DFT results

Bis(ethylcyclopentadienyl)ruthenium adsorbed on a full inhibitor layer of (diethylamino)trimethylsilane (bound by SiMe3(NEt2) + H* → SiC3H9* + C4H11N; 0.7 per nm²) on methylated a-SiO2 representing SiOCH, with surface densities of 2.8 nm⁻² for Si-CH3 and 1.4 nm⁻² for OH (A = 1.45 nm² per cell) was studied in optB88-vdW//r2SCAN+rVV10 (remark: not checked against measurements; one patch of a glass that a learned potential made; the slab may have a lower form), where its energy of molecular adsorption, with negative values meaning bound equals -1.08 eV.
Within optB88-vdW//r2SCAN+rVV10, bis(ethylcyclopentadienyl)ruthenium adsorbed on a full inhibitor layer of aniline (bound by aniline → C6H6N* + ½ H2; 4.5 per nm²), less one molecule per cell, on bare TiN(100) (1.78 nm² cell) (remark: not checked against measurements; its electronic state is in doubt) is found to have an energy of molecular adsorption, with negative values meaning bound of -1.06 eV.
FC6H4NH2 adsorbed on amorphous Si3N4 with surface densities of 4.3 NH2 and 4.3 NH per nm² (A = 1.16 nm² per cell) was studied in HSE06-D3(BJ)//r2SCAN+rVV10 (remark: not checked against measurements; one patch of a glass that a learned potential made; the reference surface relaxed to a lower form; the slab has a lower form), where its energy of molecular adsorption, with negative values meaning bound equals -0.99 eV.
Within rev-vdW-DF2//r2SCAN+rVV10, butanethiol adsorbed on a-InGaZnO4 with an OH site density of 6.9 sites/nm² (A = 1.16 nm² per cell) (remark: not checked against measurements; one patch of a glass that a learned potential made; the slab has a lower form) is found to have an energy of molecular adsorption, with negative values meaning bound of -0.83 eV.
Within optB88-vdW//r2SCAN+rVV10, H2 adsorbed on amorphous HfO2 with 6.7 OH per nm², carrying the product of O-H* + RuO4 → O-RuO3(OH)* (1.19 nm² cell) (remark: not checked against measurements; one patch of a glass that a learned potential made) is found to have an energy of molecular adsorption, with negative values meaning bound of -0.15 eV.
RuO4 adsorbed on a full inhibitor layer of ethanol (bound by EtOH → C2H5O* + ½ H2; 4.7 per nm²) on bare Cu(111) surface (A = 1.48 nm² per cell) was studied in rev-vdW-DF2//r2SCAN+rVV10 (remark: not checked against measurements; the inhibitors move aside, over an unknown barrier), where its energy of molecular adsorption, with negative values meaning bound equals -2.31 eV.
H2 adsorbed on W(110), with half a layer of O in threefold hollows (2×1) (1.13 nm² cell) was studied in RPBE//r2SCAN+rVV10 (remark: not checked against measurements), where its energy of molecular adsorption, with negative values meaning bound equals 0.02 eV.
Dicarbonyl(methylcyclopentadienyl)(nitrosyl)molybdenum adsorbed on Cu2O(100) slab with 5.6 bridge-bonded OH per nm² (native Cu oxide model) (A = 1.43 nm² per cell) was studied in HSE06-D3(BJ)//r2SCAN+rVV10 (remark: not checked against measurements), where its energy of molecular adsorption, with negative values meaning bound equals -1.03 eV.
H2 adsorbed on hydroxylated monoclinic ZrO2(-111), with 4.5 bridging OH per nm², carrying the product of O-H* + RuO4 → O-RuO3(OH)* (A = 1.33 nm² per cell) was studied in r2SCAN+rVV10 (remark: not checked against measurements), where its energy of molecular adsorption, with negative values meaning bound equals -0.10 eV.
Within RPBE//r2SCAN+rVV10, pivalic acid adsorbed on bare Ru(0001) surface (A = 1.01 nm² per cell) (remark: not checked against measurements) is found to have an energy of molecular adsorption, with negative values meaning bound of -0.14 eV.
Within r2SCAN+rVV10, butanal adsorbed on H-terminated Si(100)-(2×1), one H per surface dimer atom (A = 1.18 nm² per cell) (remark: not checked against measurements) is found to have an energy of molecular adsorption, with negative values meaning bound of -0.34 eV.
MoCl5 adsorbed on a full inhibitor layer of benzenethiol (bound by PhSH + OH* → C6H5S* + H2O; 2.7 per nm²) on amorphous Al2O3 with 7.2 OH per nm² (1.11 nm² cell) was studied in optB88-vdW//r2SCAN+rVV10 (remark: not checked against measurements; one patch of a glass that a learned potential made; the slab has a lower form), where its energy of molecular adsorption, with negative values meaning bound equals -1.79 eV.